Simulation summary

MoWCo4Ni2 (space group No. 65), +2.4% biaxial strain in the (010) plane, other dimensions held by HSE12+SOC → electronic density of states near the Fermi level (within about 0.2 eV) 0.335 states/eV per atom
UZnGa (space group No. 194) by SevenNet-0 (machine-learned potential) → E_f -0.18 eV atom⁻¹
Rb2CdGe (space group No. 63) by DFT-r2SCAN → reciprocal of the direction-averaged inverse hole effective mass 1.130 mₑ
LaCu3Al2 (space group No. 191) by vdW-DF-cx → average volume per atom 16.7 Å³/atom
Y3Co2In4 (space group No. 174) by DFT-r2SCAN → electronic density of states near the Fermi level (within about 0.2 eV) 0.775 states/eV per atom
Ag2BiAsSe4 (space group No. 74), at 1 GPa by DFT-PBEsol → average volume per atom 22.0 Å³/atom
CaMnAsH (space group P4/nmm) by DFT-PBEsol → C13 48.10 GPa, C33 81.57 GPa, C44 61.97 GPa, largest on-site spin moment 1.777 μB, magnetocrystalline anisotropy energy (positive for an easy axis) 0.071 meV/atom, magnetocrystalline anisotropy energy per unit volume (positive values favor an easy axis) 0.776 MJ/m³
C6H18N8O6Te2 (space group No. 2) by r2SCAN+rVV10 → theoretical Eg (direct) 2.404 eV
SnCl3Br (space group No. 31), at 0.5 GPa by r2SCAN+D3(BJ) → average volume per atom 30.6 Å³/atom
PtCu (space group No. 5), -2.4% biaxial strain in the (100) plane by DFT-r2SCAN (remark: doubtful: the average over energy may be far from the value at the Fermi level itself, and can even change the other way) → electronic density of states near the Fermi level (within about 0.2 eV) 0.601 states/eV per atom
SrReTeO6 (space group P312) by LDA+U → magnetic moment 0.12 μB/atom
La5Cd2Sn (space group I4/mcm), -3.6% biaxial strain in the (001) plane, other dimensions held by WC → electronic density of states near the Fermi level (within about 0.4 eV) 1.298 states/eV per atom